Computed values

| formula | space group | case | theory | DOS within ~0.2 eV of EF [states/eV per atom] | maximum local spin moment [μB] |
|---|---|---|---|---|---|
| Al2 Co3 Cu1 (110) | P4mm | 3.9-Å-thick slab | DFT-HSE06 | 0.201 | 1.927 |